First-principles data

clean GaN(10-10) slab, surface N atom (bonded to 3 Ga, and to O of the adsorbate; 0.1 Å below the adsorbate-free surface's top heavy atom) beside intact adsorbed O3, coverage 1.01 per nm² by PBEsol ΔSCF on r²SCAN+rVV10 geometries (remark: its lab check passed, but had no case like this; at best metastable, as a reacted form is lower) -> N 1s binding energy (referenced to the vacuum level of the adsorbate-free surface, calibrated to one measured line) 403.69 eV, N 1s chemical shift referenced to the substrate's own N 1s line 1.61 eV
α-cristobalite SiO2(101) with 4.9 Q³ silanols/nm², N atom (in Cl3H2NW; bonded to 2 H and W) of the adsorbed product of the step O-WCl4* + NH3 → O-WCl3(NH2)* + HCl (earlier: WCl5 binds at O-H and loses Cl as HCl), coverage 0.61 per nm² by r²SCAN ΔSCF on r²SCAN+rVV10 geometries (remark: its lab check passed, but had no case like this; the product may have lower forms) -> N 1s binding energy (referenced to the vacuum level of the adsorbate-free surface, calibrated to one measured line) 404.38 eV
OH-terminated bixbyite In2O3(111) with a bridging OH density of 3.4 nm⁻², N atom (in C8H24N4Ta; bonded to 2 C and Ta; accepting an H bond from O; one of 2 alike) of the adsorbed product of the step O-H* + Ta(NMe2)5 → O-Ta(NMe2)4* + HNMe2, coverage 0.56 per nm² by HSE06 ΔSCF on r²SCAN+rVV10 geometries (remark: its lab check passed, but had no case like this; the product may have lower forms) -> N 1s binding energy (referenced to the vacuum level of the adsorbate-free surface, calibrated to one measured line) 402.36 eV
bare monoclinic ZrO2(-111), N atom (bonded to H, C and Si, and to Zr of the surface) of intact adsorbed SiH2(NHtBu)2, coverage 0.75 per nm² by HSE06 ΔSCF on r²SCAN+rVV10 geometries (remark: its lab check passed, but had no case like this) -> N 1s binding energy (referenced to the vacuum level of the adsorbate-free surface, calibrated to one measured line) 403.65 eV
clean β-Ga2O3(010) surface, N atom (in NH2; bonded to 2 H, and to 2 Ga of the surface) of the adsorbed product of the step NH3 → NH2* + H* (NH3 dissociates at a bond to H), coverage 0.73 per nm² by HSE06 ΔSCF on r²SCAN+rVV10 geometries (remark: its lab check passed, but had no case like this; the surface is metastable, as it has a lower form; the product may have lower forms) -> N 1s binding energy (referenced to the vacuum level of the adsorbate-free surface, calibrated to one measured line) 405.35 eV
(2×1)-reconstructed Si(100) surface with each dimer atom capped by one F, N atom (bonded to 2 C and Hf; N-C 1.45 Å, N-Hf 2.06 Å) of intact adsorbed HfCp(NMe2)3, coverage 0.85 per nm² by PBEsol ΔSCF on r²SCAN+rVV10 geometries (remark: its lab check passed, but had no case like this; partly dissociated, with a bond stretched by over 18%; at best metastable, as a reacted form is lower) -> N 1s binding energy (referenced to the vacuum level of the adsorbate-free surface, calibrated to one measured line) 403.64 eV
clean TiN(100) slab, surface N atom (bonded to 5 Ti, and to B of the adsorbate; 0.1 Å above the adsorbate-free surface's top heavy atom) beside intact adsorbed BMe3, coverage 0.86 per nm² by PBEsol ΔSCF on r²SCAN+rVV10 geometries (remark: its lab check passed, but had no case like this) -> N 1s binding energy (referenced to the Fermi level, calibrated to one measured line) 397.39 eV, N 1s chemical shift referenced to the substrate's own N 1s line -0.04 eV
amorphous InGaZnO4 with 6.9 OH per nm², N atom (in C7H11NZr; bonded to 2 C and Zr, and to Ga of the surface) of the adsorbed product of the step O-H* + O-Zr(C5H5)(NMe2)2* → (O)2Zr(C5H5)(NMe2)* + HNMe2 (earlier: ZrCp(NMe2)3 binds at O-H and loses NMe2 as HNMe2), coverage 0.86 per nm² by r²SCAN ΔSCF on r²SCAN+rVV10 geometries (remark: its lab check passed, but had no case like this; one small patch, and a learned potential made the glass; the surface is metastable, as it has a lower form; the product may have lower forms) -> N 1s binding energy (referenced to the vacuum level of the adsorbate-free surface, calibrated to one measured line) 403.97 eV
bare Ge(100) in the p(2×2) buckled-dimer reconstruction, N atom (bonded to H and 2 C) of intact adsorbed pyrrole, coverage 0.78 per nm² by HSE06 ΔSCF on r²SCAN+rVV10 geometries (remark: less sure, as electrons probably drifted into a level that the hole pulls down) -> N 1s binding energy (referenced to the vacuum level of the adsorbate-free surface, calibrated to one measured line) 405.50 eV
bare β-Si3N4(0001), surface N atom (bonded to H and 2 Si; 0.3 Å below the adsorbate-free surface's top heavy atom) beside reacted dicobalt hexacarbonyl tert-butylacetylene (split into C12H9Co2O6 (on N and Si) and H (on N)), coverage 0.67 per nm² by r²SCAN ΔSCF on r²SCAN+rVV10 geometries (remark: its lab check passed, but had no case like this; the surface is metastable, as it has a lower form; other products may be lower) -> N 1s binding energy (referenced to the vacuum level of the adsorbate-free surface, calibrated to one measured line) 404.24 eV, N 1s chemical shift referenced to the substrate's own N 1s line 1.60 eV, initial-state term of ΔEB(N 1s) relative to the substrate line 1.47 eV, final-state relaxation term in BE(N 1s) − BE(substrate N 1s) 0.13 eV
aminated m-HfO2(001) with 3.8 bridging NH2/nm² and 3.8 bridging OH/nm², surface N atom (bonded to 2 H and Hf, and to Cl of the adsorbate; 0.5 Å above the adsorbate-free surface's top heavy atom) beside intact adsorbed Cl2, coverage 0.95 per nm² by HSE06 ΔSCF on r²SCAN+rVV10 geometries (remark: its lab check passed, but had no case like this; the surface is metastable, as it has a lower form; at best metastable, as a reacted form is lower; a bond of the surface opens) -> N 1s binding energy (referenced to the vacuum level of the adsorbate-free surface, calibrated to one measured line) 402.87 eV
hydroxylated α-Al2O3(0001) (5.1 terminal OH/nm², 5.1 bridging OH/nm²), N atom (in C9H17N2Zr; bonded to 2 C and Zr; one of 2 alike) of the adsorbed product of the step O-H* + ZrCp(NMe2)3 → O-Zr(C5H5)(NMe2)2* + HNMe2, coverage 0.73 per nm² by HSE06 ΔSCF on r²SCAN+rVV10 geometries (remark: its lab check passed, but had no case like this; the product may have lower forms) -> N 1s binding energy (referenced to the vacuum level of the adsorbate-free surface, calibrated to one measured line) 403.93 eV
TiN(001)/a-Ta2O5/TiN(001) stack with 5.2 extra O atoms per nm², N atom (bonded to 4 Ti at 2.08 to 2.17 Å and 1 Al at 2.09 Å; bonded to the added Al; in the electrode's outer plane) at Al on Ti's site (0.3 Å outside the electrode's outer plane) in a stack by LAK ΔSCF on r²SCAN geometries (remark: atoms' shifts narrowly missed their lab check; one small model of the interface) -> N 1s BE (vs. EF, calibrated to one measured line) 396.18 eV, shift in the nitrogen 1s binding energy from its average in the interior of the electrode in the structure without the defect -1.03 eV